Computed values

monoclinic LiPr2RuO6 (#14); r²SCAN shifted to the HSE06 gap; 589 nm refractive index for polarization 3° off the c-axis 2.38; refractive index at 589 nm in a direction 39° from the a axis 2.43; n (λ = 589 nm, E at 21° to b) 2.47
hexagonal Ba3Fe2TeO9 (#186); r²SCAN+U; mh (∥ ab) 4.3 mₑ
hexagonal Ga2(HPO3)3 (#176); r²SCAN; elastic constant C11 43.7 GPa; elastic constant C12 18.8 GPa; elastic constant C13 16.5 GPa; elastic constant C33 170 GPa; elastic constant C44 25.5 GPa
orthorhombic Pd5In2Al (#55); r²SCAN; PDOS(EF) of palladium 4d orbitals per eV per atom of Pd 0.25; PDOS(EF) of indium 5s orbitals per eV per atom of In 0.038; PDOS(EF) of indium 5p orbitals per eV per atom of In 0.43; PDOS(EF) of aluminum 3p orbitals per eV per atom of Al 0.22
monoclinic SrEuN4 (#5); HSE06; computed bandgap energy 0.00 eV
tetragonal RbBaUO4 (#107); r²SCAN+U shifted to the HSE06 gap; refractive index in the long-wavelength limit 1.90; electronic dielectric constant 3.59; refractive index at 589 nm 1.93; Δn(λ → ∞) 0.084; birefringence Δn at 589 nm 0.087; Abbe number (νd) 36
rhombohedral K3CeU3Se8 (#166); r²SCAN+rVV10; electric field gradient Vzz at K -1.08 ×10²¹ V/m²; asymmetry parameter of the electric field gradient at K 0.68; unsigned quadrupole coupling constant (QCC) of K 1.58 MHz; frequency of the uppermost K NQR line 0.847 MHz
monoclinic Sr2Ir2Ge2B (#12); r²SCAN; optical dielectric constant (real part, 633 nm) 4.0; optical dielectric constant (imaginary part, 633 nm) 10
tetragonal Mg2Ag6In (#136); r²SCAN; optical dielectric constant (real part, 633 nm) -14; optical dielectric constant (imaginary part, 633 nm) 11
TlZnInS3 (P21/m); r²SCAN+rVV10 shifted to the HSE06 gap; refractive index in the long-wavelength limit 2.61; electronic dielectric constant 6.80; refractive index at 589 nm 2.83; Δn(λ → ∞) 0.119; birefringence Δn at 589 nm 0.202; E_onset (direct absorption, α = 1/μm) 2.66 eV
monoclinic Ni2Pt2Zn3 (#12); r²SCAN; average Bader volume of Ni 11.5 Å^3; average Bader volume of Pt 18.1 Å^3; average Bader volume of Zn 10.6 Å^3
GaV2O6 (Cm); r²SCAN+U; magnetisation μ0M 0.10 T